Simulation summary

Zr₂Zn (I4/mmm), (103) slab; r2SCAN+rVV10; surface energy per unit area 1.9 J/m²
MgVO₃ (P1̄); HSE06, on the structure from r2SCAN+U, of the electrons alone, at long wavelengths; optical index n 2.103; Δn 0.317